Simulation summary

monoclinic Cd2Zn2Te3Se (space group C2), Cu(i) defect
functional: r²SCAN+rVV10
volume occupied by a single inserted Cu atom: 12.4 Å3
ΔM_tot of the cell on adding one Cu atom: 0.00 μ_B